Simulation summary

crystal; space group; system; theory; remark; density of states within about 0.2 eV of the Fermi energy [states/eV per atom]
MgSc3Ru2; P4/mmm; -; DFT (PBEsol); doubtful; 0.626
SrAu6Si(11-20) surface; R-3m; 10.1 Å thick film; BEEF-vdW; -; 0.302
Sc4PtIn3; P4/mmm; -; r2SCAN+SOC; -; 0.722
Y3GeTe2(100) surface; Immm; 6.3 Å thick film; hybrid DFT (HSE06); -; 0.513
LaRhIn; P-62m; -; MS0; -; 0.715
MgAuCu2; I4/mmm; (100) surface, 7.7 Å film; DFT (PBEsol); doubtful; 0.325
TiIr8(110) surface; I4/mmm; 23.0 Å thick film; OFR2; -; 1.133
Ag2Cu3Al8(110) surface; Cmmm; 20.5 Å thick film; OFR2; -; 0.279
SrTl3; -; slab cut parallel to the (111) plane, thickness ≈ 8 Å, Ca substituted for the outermost Sr; hybrid DFT (HSE06); doubtful: the k-mesh, or the interpolation on it, may be too coarse; 0.628
In8Sn3(110) surface; C2/m; 8.7 Å thick film; WC; -; 0.371
AuCu(100) surface; I4_1/amd; 11.3 Å thick film; hybrid DFT (HSE06); doubtful; 0.267
AuGa; P63/mmc; (11-20) surface, 5.8 Å film; DFT (r2SCAN); -; 0.444